At the RPBE level, AlAg5Mg2 (Pbam, No. 55) shows a RPBE-calculated hydrogen adsorption energy ΔE_H* of 0.15 eV.
At the r²SCAN level, Fe4CeNaAs4 (P4/mmm, No. 123) shows a max. atomic moment of 2.79 μ_B, a magnetization of 0.00 T, an absolute value of the spin polarization at E_F of 0.00 % and a ferromagnetic stabilization energy relative to the lowest competing magnetic order of -98 meV per magnetic atom.
At the GGA-PBEsol level, SnMo7W24 (Fm-3m, No. 225) shows an average volume per atom of 15.7 Å³ per atom.
At the r²SCAN+rVV10 level, TlPd2Te (Pmma, No. 51) shows an average volume per atom of 21.3 Å³ per atom.
According to r²SCAN+U, CrCuTeO6 (P312, No. 149) has a volumetric mass density of 5.98 g/cm³, a signed distance to the hull of all other phases (positive above) of 88 meV atom⁻¹ and a density of states at the Fermi level of 0.37 per eV per atom.
According to r²SCAN+rVV10, CsGeTaS5 (P-1, No. 2) has a G-modulus of 14 GPa and a Young's modulus of elasticity of 34 GPa.
According to HSE, BeSiP2 (I-42d, No. 122) has a theoretical minimum direct band gap of 1.85 eV, a volumetric mass density of 2.48 g/cm³ and a signed distance to the hull of all other phases (positive above) of -148 meV atom⁻¹.
According to r²SCAN, the Ti3AlN4(100) surface (Pm-3m, No. 221) has a ΔE_F* (r2SCAN) of -2.65 eV.